First-principles data

At the r²SCAN level, Ba3Ta4O12 in P-6m2 shows a formation energy of -3.11 eV atom⁻¹.

At the r²SCAN level, Hf2Ti3Ge4 in P21/c shows a formation energy of -0.82 eV atom⁻¹.

At the r²SCAN level, IrSc2O6 in No. 136 shows a formation energy of -2.42 eV atom⁻¹.

At the r2SCAN+rVV10 level, Bi2SeS2 in No. 166 shows a formation energy of -0.41 eV atom⁻¹.

According to r²SCAN, Ba4B2ON4 in No. 64 has a formation energy of -1.50 eV atom⁻¹.

At the r2SCAN+rVV10 level, TaNi2Te3 in P21/m shows a formation energy of -0.38 eV atom⁻¹.

In experiments on K2TaCl6 (phase not stated), the formation enthalpy is -1648 kJ/mol, or -1.898 eV/atom (single crystal, 298 K). According to r²SCAN, K2TaCl6 in I4/mmm has a formation energy of -1.89 eV atom⁻¹.

At the r2SCAN+rVV10 level, PdZnTeO6 in No. 102 shows a formation energy of -1.06 eV atom⁻¹.

According to r2SCANh, MgMo2O4 in Fd-3m has a formation energy of -2.13 eV atom⁻¹.

According to GGA-PBEsol, Lu2BaTe4 in No. 62 has a formation energy of -1.48 eV atom⁻¹.

According to r²SCAN, YIrGe in Pnma has a formation energy of -1.02 eV atom⁻¹.

According to HSE, HgAg2SiSeS3 in No. 8 has a formation energy of -0.41 eV atom⁻¹.

According to r²SCAN, NaInO in Cmcm has a formation energy of -1.29 eV atom⁻¹.

According to HSE, ScLaGe2O7 in No. 5 has a formation energy of -2.67 eV atom⁻¹.

According to r²SCAN, NbHf4ScSi4 in No. 83 has a formation energy of -0.82 eV atom⁻¹.

At the r2SCAN+rVV10 level, GaZn2AgS4 in No. 82 shows a formation energy of -0.78 eV atom⁻¹.

According to r²SCAN, Mg3Rh5B2 in P4/mbm has a formation energy of -0.60 eV atom⁻¹.

According to r2SCAN+U, V2MnO5 in No. 63 has a formation energy of -2.37 eV atom⁻¹.

At the r2SCAN+rVV10 level, Rb3Te2S in No. 189 shows a formation energy of -1.03 eV atom⁻¹.

At the r²SCAN level, CaNiIn5 in P4/mmm shows a formation energy of -0.32 eV atom⁻¹.

At the HSE06+D3 level, Cr2MnO8 in No. 147 shows a formation energy of -1.36 eV atom⁻¹.

At the r²SCAN level, Ga2In6PtO8 in No. 225 shows a formation energy of -1.67 eV atom⁻¹.

According to r²SCAN, GaRhCoMn in No. 216 has a formation energy of -0.43 eV atom⁻¹.

According to r²SCAN, Mg2BN2Br in No. 15 has a formation energy of -1.27 eV atom⁻¹.

At the r2SCAN+rVV10 level, TlMgSm in No. 189 shows a formation energy of -0.48 eV atom⁻¹.

According to r²SCAN, TbMnSi in P4/nmm has a formation energy of -0.67 eV atom⁻¹.

When GaAs (F-43m) is measured, the formation enthalpy is -74 kJ/mol (zincblende). According to r²SCAN, zinc-blende GaAs in F-43m has a formation energy of -0.45 eV atom⁻¹.

At the r²SCAN level, cubic antiperovskite BiSr3N shows a formation energy of -1.07 eV atom⁻¹.

According to r²SCAN, Ca2As in No. 139 has a formation energy of -1.12 eV atom⁻¹.

According to r²SCAN, Mn3W2Si in No. 194 has a formation energy of -0.14 eV atom⁻¹.

According to r²SCAN, Fe13Ge3 in No. 221 has a formation energy of -0.03 eV atom⁻¹.

At the r2SCANh level, LiPN2 in I-42d shows a formation energy of -0.99 eV atom⁻¹.